Calculated properties

Calculations on tetragonal OPuSn (space group No. 129) with HSE06 yield a calculated band gap of 0.00 eV. Calculations on Sr2InNbO6 (space group P21/c) with GW (G₀W₀@r2SCAN) yield a calculated band gap of 5.75 eV. With HSE06, we obtain for orthorhombic OSrTeZn (space group No. 62) a calculated band gap of 2.83 eV. As measured, BaIrO3 (9R, C2/m) has an optical gap of 0.15 eV (single crystal, approximate, gap opening below the 180 K magnetic transition). Calculations on orthorhombic BaIrO3 (space group No. 63) with HSE06 yield a calculated band gap of 0.79 eV.